tetragonal CdSnSe2 (space group P4/mmm, no. 123), In_{Cd} defect, substitution level 1/8 by PBEsol -> D(E) averaged from about 0.4 eV below to about 0.4 eV above E_F 0.207 states/eV per atom